When S-decorated O vacancy near the interface of amorphous HfO2 on amorphous InGa3Zn2O8 (d_int = 0.7 Å (in a-InGa3Zn2O8, from interface #1)) is calculated with HISS (remark: one site in one model; a nearby site is lower; a lower state of another sort isn't counted; a lower structure may be missing; includes a wider rearrangement of the stack; an unsure charge correction; not checked against measurements), the binding energy with respect to atomic S (positive = exothermic binding) at E_F = E_V of amorphous InGa3Zn2O8 is 15.31 eV and the binding energy of S relative to a free S atom (positive if bound), Fermi level at midgap of amorphous InGa3Zn2O8 is 7.69 eV. We ran r2SCAN on a Si dangling bond (backed by three N) with added S near the interface of Si3N4 on the polar faces of GaN (1.0 Å into the amorphous Si3N4 from interface 2, the N face, (000-1), of GaN against Si3N4) (remark: one site in one model; the site was built around H, so may be tight; a lower structure may be missing; not checked against measurements) and found that its binding energy with respect to atomic S (positive = exothermic binding), q = 0 → 0 is 3.31 eV. We ran HISS on an N vacancy with added S near the interface of SiO2 on Si3N4 (1.1 Å into the amorphous SiO2 from interface 1) (remark: one site in one model; the defect moves or rebonds away from this site; its rebonding leaves an atom further out short of a bond; not checked against measurements) and found that its binding energy with respect to atomic S (positive = exothermic binding), q = +1 → +1 is 3.02 eV, its binding energy with respect to atomic S (positive = exothermic binding), q = 0 → 0 is 2.28 eV, its binding energy with respect to atomic S (positive = exothermic binding), q = -1 → -1 is 2.61 eV, its binding energy with respect to atomic S (positive = exothermic binding) at E_F = E_V of amorphous Si3N4 is 3.02 eV, its binding energy of S relative to a free S atom (positive if bound), Fermi level at midgap of amorphous Si3N4 is 2.86 eV and its dissociation energy for release of a free S atom, E_F = E_CBM of a-Si3N4 is 2.61 eV.